Calculated properties

formula, system, theory, remark, passivation reaction energy (negative if exothermic) exchanging atoms with graphite and H2 molecules (Fermi level at mid-gap of Si0.75Ge0.25) [eV], "passivation reaction energy (negative if exothermic) from CH4, releasing 1/2 H2 (Fermi level at mid-gap of Si0.75Ge0.25) [eV]"
Si dangling bond (backed by two Si and one O) with added CH3 near the interface of SiO2 on Si0.75Ge0.25(001) strained to Si, "in the Si0.75Ge0.25, 0.8 Å away from interface 2", r2SCAN meta-GGA, "one site in one model; the site was built around H, so may be tight; a lower structure may be missing; its depth differs with its charge; not checked against measurements", -0.73, 0.51